Compound  Symmetry  System  Method  Remark  Result
isolated system of one neutral platinum atom and one neutral mercury atom  -  energetically lowest electronic state obtained  scalar-relativistic r2SCAN  -  excitation energy from the lowest to the next electron configuration found at 0.5 Å 0.27 eV; excitation energy from the lowest to the next electron configuration found at 1.1 Å 0.34 eV; excitation energy from the lowest to the next electron configuration found at 1.2 Å 0.46 eV; excitation energy from the lowest to the next electron configuration found at 1.3 Å 0.74 eV; excitation energy from the lowest to the next electron configuration found at 2 Å 0.72 eV; excitation energy from the lowest to the next electron configuration found at 2.2 Å 0.37 eV
aqueous [Pb(NH3)2(H2O)2]²⁺  -  distorted seesaw, singlet  B3LYP-D4/C-PCM with no outer waters  -  O–H distance for the bond involving the most positive hydrogen atom 0.971 angstrom; zero-point energy correction 320.1 kJ/mol; coordination number of Pb 4
the gas-phase protolysis Ir(CH2CHCH2)(CO)3 + HCOOH → Ir(HCOO)(CO)3 + CH3CHCH2  -  -  transition-state theory with Eckart tunneling on ωB97M-V//ωB97X-D3(BJ)  this method missed its lab check on rates  log10 of the per-collision reaction probability at 100 °C in the high-pressure limit -19.7; log10 of the per-collision reaction probability at 200 °C in the high-pressure limit -16.7; log10 of the per-collision reaction probability at 300 °C in the high-pressure limit -14.7; log10 of the per-collision reaction probability at 400 °C in the high-pressure limit -13.3
bare RuAl(110)  -  C atom (bonded to 3 H and N; one of 2 alike) of intact adsorbed SiMe3(NMe2), coverage 1.00 per nm²  r2SCAN+rVV10  -  distance from C to its nearest bonded H neighbour 1.09 angstrom; longest C–H bond 1.10 angstrom; bond distance R(C–N) 1.48 angstrom; vertical distance above the highest heavy atom of the adsorbate-free surface 3.0 angstrom
GeSi<sub>3</sub>  P-4m2, no. 115  Sc<sub>Ge</sub>, alloy with ordered site occupancies  HSE06  a charge may not be stable; this method missed its lab check on levels  0–0 transition energy for electron capture starting from charge state 0 0.67 eV; lattice relaxation energy for electron capture by the 0 charge state 0.18 eV; ⟨ħω⟩ (e⁻ capture, initial q = 0) 27 meV; lower bound on the Huang–Rhys factor S for electron capture in charge state 0 6.8; classical activation energy for non-radiative electron capture by a centre of charge 0 0.32 eV; PL peak position for radiative electron capture by the 0 charge state 0.49 eV
adsorbate-free Ir (111) facet  -  S atom (bonded to 3 Ir of the surface) of reacted H2S (split into S (on Ir) and 2 × H (on Ir)), areal coverage of 0.98 per square nanometer  RPBE ΔSCF on r2SCAN+rVV10 geometries  other products may be lower  S 2p3/2 binding energy (referenced to the Fermi level, calibrated to one measured line) 162.17 eV
hexagonal GaN  -  H<sub>i</sub>, charge 0, spin 1/2, about C3v symmetry, nucleus: N with 4 Ga at 1.94 to 1.95 Å, 5.18 Å from the atom with the most spin, mean of 3 alike  PBEsol on HSE06 geometries  this charge is never the stable one  ¹⁴N Fermi contact hyperfine constant 3.25 MHz; ¹⁴N anisotropic hyperfine constant b (A∥ = a + 2b) 0.38 MHz; ¹⁴N nuclear quadrupole coupling constant 0.06 MHz; Voronoi atomic spin population ρ 0.008 electrons
monoclinic ZrO<sub>2</sub>  -  O<sub>i</sub>, charge +1, spin 1/2, about C1 symmetry, nucleus: O with 1 O at 1.36 Å and 3 Zr at 2.19 to 2.79 Å, part of the defect and with the most spin  PBEsol on HSE06 geometries  this charge is never the stable one; the sign means little, as η is near 1  ¹⁷O quadrupole coupling constant 12.4 MHz
α-As2Te3  C2/m  Si on Te's site, on the 4i site with 3 As neighbours at a mean 2.82 Å  DD-RSH-CAM  -  shortest Si–As separation, defect charge 0 2.43 angstrom; silicon displacement from the lattice site in the 0 charge state 0.93 angstrom; shortest Si–As separation, defect charge -2 2.43 angstrom; silicon displacement from the lattice site in the -2 charge state 0.20 angstrom
Ru/1H-NbS<sub>2</sub> monolayer with one upper-face S monovacancy (one Ru atom, no substrate)  -  at the site of strongest binding  rev-vdW-DF2  -  z − z<sub>mid</sub>, with z<sub>mid</sub> the mid-plane of the sheet 1.02 angstrom; Ru Bader charge -0.10 e; Hirshfeld-partitioned spin magnetization on Ru 0.00 μB; total spin moment M<sub>tot</sub> 0 μB; r<sub>min</sub>(Ru–S) 2.35 angstrom; r<sub>min</sub>(Ru–Nb) 2.50 angstrom
isolated system of one neutral potassium atom and one neutral strontium atom  -  lowest-energy spin-unrestricted solution found  scalar-relativistic r2SCAN  -  ⟨S²⟩ value at R = 1.2 Å 0.76; ⟨S²⟩ value at R = 1.3 Å 0.75; ⟨S²⟩ value at R = 1.4 Å 0.75; ⟨S²⟩ value at R = 1.5 Å 0.76; ⟨S²⟩ value at R = 1.6 Å 0.76; ⟨S²⟩ value at R = 1.8 Å 0.80
(Lu, Ta)-codoped t-HfO<sub>2</sub> (P42/nmc) with dopants on 6.25% and 6.25% of cation sites, respectively  -  zero pressure, one Hf<sub>28</sub>Lu<sub>2</sub>Ta<sub>2</sub>O<sub>64</sub> SQS  PBEsol  the same calculation in r2SCAN+rVV10 missed its lab check; the tetragonal cell is distorted, and is tetragonal only on average; functionals disagree widely  average low-frequency dielectric constant at constant strain 48.1; ε<sub>min</sub>^S (static, smallest principal value) 21.2; intermediate principal static dielectric constant at constant strain 56.3; largest eigenvalue of the static dielectric tensor at fixed strain 66.7
amorphous In-Ga-Zn-O (In:Ga:Zn = 2:1:1)  -  In atom (bonded to 5 O; 3.22 Å from the defect) at interstitial H (charge -1; as H on metal; nearest metals Zn at 1.6 Å, In at 2.1 Å, Ga at 2.7 Å, Zn at 2.8 Å and In at 3.2 Å)  r²SCAN  not checked against measurements; a learned potential made the glass; usually not the lowest form at this charge; without the cell's charged background, about 0.2 eV higher per unit of positive charge; with the core hole its sign may differ  ΔE<sub>B</sub>(In 1s, initial state) with respect to the pristine-film In average -0.21 eV; defect-induced initial-state shift in the In 1s binding energy of the same atom 0.05 eV
theta-TaN  P-6m2  F on N's site next to a vacancy of N, in the lowest form on its migration path  RPBE  a rival form or path lies close; a doubtful electronic state; not checked against measurements  lowest principal value of the force dipole tensor (positive when it dilates the crystal) 1.6 eV; intermediate eigenvalue of the elastic dipole tensor (positive for lattice expansion) 7.9 eV; largest eigenvalue of the defect force-dipole tensor (positive when the defect expands the lattice) 14.7 eV
amorphous In-Ga-Zn-O (In:Ga:Zn = 5:1:6)  -  O atom (bonded to 1 In, 1 Ga and 1 Zn; 2.92 Å from the defect) at an O vacancy holding two H (charge +2; as one H on metal and a hydroxyl; the missing O was bonded to 2 In and 1 Ga; nearest metals Ga at 1.7 Å, In at 2.1 Å, Zn at 3.2 Å, In at 3.3 Å and Zn at 3.4 Å)  HSE06 on r2SCAN geometries  such values missed their lab check; a learned potential made the glass  electric quadrupole coupling constant C_Q of the O-17 nucleus 4.59 MHz
reaction of adsorbed WCl<sub>6</sub> with adsorbed H to form adsorbed WCl<sub>5</sub> and adsorbed HCl on the Si-terminated (112) surface of WSi<sub>2</sub> in the tetragonal structure  -  -  harmonic transition-state theory on optB88-vdW//rev-vdW-DF2  the same calculation in rev-vdW-DF2 missed its lab check on barriers; only an estimate, as no saddle converged  log10 of the forward rate coefficient in s⁻¹ per surface site at 200 °C, for unit coverages of the reactants -0.8; log10 of the forward rate coefficient in s⁻¹ per surface site at 300 °C, for unit coverages of the reactants 1.5; log10 of the forward rate coefficient in s⁻¹ per surface site at 400 °C, for unit coverages of the reactants 3.2; log10(k<sub>rev</sub>/s⁻¹) at 300 °C, per site at unit coverages 4.4